DFT results

When an O atom (bonded to 3 In and 1 Zn; 3.33 Å from the defect) at an O vacancy (charge 0; the missing O was bonded to 3 In and 1 Zn; nearest metals Zn at 1.6 Å, In at 1.9 Å, In at 2.5 Å, In at 2.9 Å and In at 3.1 Å) in amorphous In-Ga-Zn oxide (In:Ga:Zn = 3:1:2) is calculated with r2SCAN meta-GGA (remark: such values missed their lab check; a learned potential made the glass; it may ionize in a larger cell; the sign means little, as η is near 1), the C_Q (e²qQ/h) of ¹⁷O is -3.18 MHz and the asymmetry parameter of the nuclear quadrupole interaction is 0.90.
We ran DFT-LDA on wurtzite Al0.83Sc0.17N alloyed with Ga at 33.3% of the cation sites (stress-free, Al24Ga16Sc8N48 SQS supercell, one configuration, monodomain) (remark: the same calculation in r2SCAN+rVV10 missed its lab check) and found that its piezoelectric tensor component d33 is 8.7 pm/V, its piezoelectric tensor component d31 is -3.6 pm/V, its piezoelectric tensor component d15 is -3.6 pm/V and its piezoelectric strain coefficient d33,f of a laterally clamped film, along c is 5.63 pm/V.
We ran RPBE//r2SCAN+rVV10 on the etch step *MgF + HF(g) → *MgF-F + H (on 1 O) (HF splitting its H-F bond; once the site has reacted with 1 HF) on bare (100)-oriented MgO substrate (in-plane cell area of 1.41 nm²) (remark: not checked against measurements; a lower path may exist; the product isn't quite the equation's; the saddle may be that of another motion) and found that its reverse barrier (from the adsorbed state) is 0.46 eV.
We ran r2SCAN with half a core hole on an O atom (of a hydroxyl; neighbours Zn at 1.94 Å (which has 5 O), In at 2.11 Å (5 O); H at 1.017 Å; 1.02 Å from the defect) at interstitial H (charge +1; as a hydroxyl; nearest metals Zn at 2.3 Å, In at 2.4 Å, Ga at 2.5 Å, Zn at 2.7 Å and In at 3.0 Å) in amorphous multicomponent oxide with In, Ga and Zn cations in a mole ratio of 4:2:3 (broadening = 1 eV, energy calibrated to expt. ZnO peak) (remark: not checked against measurements; a learned potential made the glass; includes a lasting rearrangement of the glass) and found that its O K-edge XANES peak height (absolute cross section, peak 1 of 3) is 0.92 Mb, its cross section at the 2nd of 3 maxima in the O K-edge NEXAFS is 0.71 Mb and its absolute height of the 3rd of 3 oxygen K-edge absorption peaks is 1.29 Mb.
We ran DFT (PBEsol) on PSn (I4mm) (after r2SCAN structural relaxation) and found that its ρ₀λ product along a (constant mean free path approximation) is 8.94 ×10⁻¹⁶ Ω m², its ρ₀λ product along c (constant mean free path approximation) is 62.9 ×10⁻¹⁶ Ω m² and its constant-mean-free-path ρλ (harmonic mean over the three principal axes) is 12.5 ×10⁻¹⁶ Ω m².
When an In atom (bonded to 6 O at 2.12 to 2.25 Å) in amorphous In-Ga mixed oxide with a molar In-to-Ga ratio of 3:1 (undefected host, quenched structure no. 4) is calculated with LAK on r2SCAN geometries (remark: such values missed their lab check, which had only other elements; a learned potential made the glass), the quadrupole coupling constant C_Q of ¹¹⁵In is 172 MHz.
When the gas-phase dissociation Ge(OH)(hfac)⁺ → Ge(hfac) + OH⁺ (hfac: hexafluoroacetylacetonato) is calculated with ωB97M-V//ωB97X-D3(BJ) (remark: not checked against measurements), the dissociation energy (T = 0 K) is 7.64 eV.
When the N-vacancy pair (NO–VO) in m-HfO2 (lowest-energy configuration for each charge state) is calculated with r2SCAN meta-GGA (remark: the supercell may bias an open shell's anisotropy; not checked against measurements), the formation energy sensitivity to equibiaxial tensile strain in the (001) plane for the defect with charge 0, ∂E_form/∂ε is 8 meV/% and the strain coefficient of the formation energy for uniaxial stress along [100], tension positive, charge state q = 0 is -11 meV/%.
When Si3Ge (space group P-4m2) in which Ga replaces 3.12% of the Ge atoms (3.8×10²⁰ cm⁻³) (ordered alloy, periodically repeated neutral dopants, lattice constants fixed at the undoped r2SCAN values, no SOC) is calculated with TASK on r2SCAN geometries (remark: not checked against measurements), the Fermi-surface band velocity as a fraction of the undoped band's, corrected for folding by the dopant superlattice is 0.98, the spectral weight retained by the unfolded band at EF is 93 %, the Ga contribution to the band at the Fermi level is 3.5 % and the contribution of the replaced host atom to the band at the Fermi surface before doping is 1.1 %.
We ran r2SCAN meta-GGA on an In atom (bonded to 4 O; to 5 O without the defect; 2.39 Å from the defect) at an O vacancy (charge +2; the missing O was bonded to 3 In and 1 Zn; nearest metals In at 2.4 Å, In at 2.6 Å, Zn at 2.8 Å, In at 3.2 Å and Zn at 3.3 Å) in low-density a-InGaZnO4 model with ρ = 5.24 g·cm⁻³ (remark: such values missed their lab check, which had only other elements; a learned potential made the glass; includes a lasting rearrangement of the glass) and found that its quadrupole coupling constant C_Q of ¹¹⁵In is -266 MHz and its asymmetry parameter of the nuclear quadrupole interaction is 0.73.
When wurtzite Al0.67Sc0.33N alloyed with La at 16.7% of the cation sites ((0001) film, in-plane biaxial strain +2%, a single quasi-random Al24Sc16La8N48 configuration, best (lowest) unconstrained path found for reversing P in 48 f.u.) is calculated with r2SCAN meta-GGA (remark: not checked against measurements), the polarization switching barrier is 26.6 meV per formula unit.
When the band of the bend of OH bonded to two Al (the 3rd highest in wavenumber of 3 such; one mode per cell) at the reacting site after the step O-H* + Hf(OMe)4 → O-Hf(OMe)3* + MeOH on hydroxylated α-Al2O3(0001), with 15.3 bridging OH per nm² (1.4 nm² cell) is calculated with rev-vdW-DF2 (remark: not checked against measurements; the product may have lower forms), the IR intensity per cell with the field normal to the surface is 53 km/mol.
When the gas-phase dissociation MoCpCl(CO)2 → MoCpCl(CO) + CO is calculated with ωB97M-V//ωB97X-D3(BJ) (remark: not checked against measurements; a ground state's spin is unsure), the energy required to break the bond at T = 0 K is 1.37 eV.
We ran r2SCAN+rVV10 on the reaction EtI → C2H4* + I* + H* (in which further bonds part too; EtI = iodoethane) on clean ruthenium (0001) surface (supercell area of 1.01 nm²) (remark: not checked against measurements; other bonds change too) and found that its energy of the adsorbed products relative to the separated reactants, with surface annealing is -3.89 eV.
We ran r2SCAN meta-GGA on heavily doped InGaZnO4 (R3m) in which 3.1×10²¹ zirconium atoms per cm³ replace 25% of the indium atoms (layered Ga/Zn ordering, periodically repeated neutral impurities, r2SCAN lattice of the pure host crystal, spin-orbit coupling not included) (remark: not checked against measurements) and found that its mean height above the valence-band top of the Zr d level resonant with the conduction band is 4.74 eV, its Zr d-band minimum in the conduction band (relative to EV) is 4.11 eV, its E_top − E_VBM for the Zr d level in the conduction band is 5.70 eV, its filling fraction of the Zr d band within the conduction band is 0.0 % and its Zr weight (Zr d level in CB) is 59 %.
We ran HSE06-D3(BJ)//r2SCAN+rVV10 on the reaction SnH4(g) → SnH3* + H* (dissociative adsorption) at the two atoms of one dimer (bare Si and bare Si) on otherwise saturated Cl/Si(001)-(2×1) surface (simulation cell of area 2.36 nm²) (remark: not checked against measurements) and found that its ΔE_ads of the pre-reaction complex (negative when bound) is -1.05 eV and its final-state energy referenced to the separated reactants is -2.86 eV.